Calculated properties

Calculations on the (001) face of strontium nickelate (SrNiO$_{3}$) [Pnma] (5.3 Å film) with HISS (remark: doubtful: this k-mesh is coarse for a metal) yield an ionization potential of 7.1 eV. Calculations on a 2D form of GeSSe [Pmm2] (2 layers) with MS1 (remark: doubtful) yield an ionization potential of 4.4 eV. With HSE, we obtain for the (100) surface of Ga5NAs4 [Imm2] (7.7 Å film) an ionization potential of 5.7 eV. With r²SCAN, we obtain for the (001) face of MnSe$_{2}$O$_{5}$ [C2/c] (5.1 Å film) an ionization potential of 5.0 eV. With HISS, we obtain for the (110) face of CsHO [Pnma] (9.2 Å film) an ionization potential of 5.4 eV. With r²SCAN, we obtain for the (010) face of Al$_{2}$NP [Cm] (8.7 Å film) an ionization potential of 5.5 eV. With GGA-PBEsol, we obtain for the (101) face of Ba$_{3}$In$_{2}$O$_{4}$S$_{2}$ [I4/mmm] (12.7 Å film) an ionization potential of 4.6 eV. With HISS+SOC, we obtain for a 2D form of ordered MoS$_{0.5}$Te$_{1.5}$ [C2/m] (3 layers) (remark: doubtful) an ionization potential of 5.4 eV. With PBEsol+D3(BJ), we obtain for a 2D form of ordered InTe$_{0.5}$Se$_{0.5}$ [P$\bar{3}$m1] (2 layers) an ionization potential of 5.5 eV. Calculations on the (100) surface of SrAc2S2H4 [I4/mmm] (6.2 Å film) with HSE yield an ionization potential of 4.1 eV. Calculations on the (100) face of matlockite-type BaFI (6.9 Å film) with GGA-PBEsol yield an ionization potential of 4.8 eV. With r2SCAN+D3(BJ), we obtain for a 2D form of Hf$_{2}$TiS$_{5}$Se [Cm] (3 layers) an ionization potential of 6.3 eV. With LDA+SOC, we obtain for a sheet of SiSe2 [P-4m2] (1 layer) an ionization potential of 5.0 eV. Calculations on P at the Si position in a sheet of silicon carbide (SiC) (4.17% P) with r²SCAN yield an ionization potential of 3.2 eV. With DFT-LDA, we obtain for the (100) face of CaGa$_{2}$SiN$_{4}$ [I$\bar{4}$2m] (9.8 Å film) an ionization potential of 5.6 eV. Calculations on the (010) face of CaBiO$_{3}$ [P2$_{1}$/c] (12.0 Å film) with GGA-PBEsol yield an ionization potential of 5.5 eV.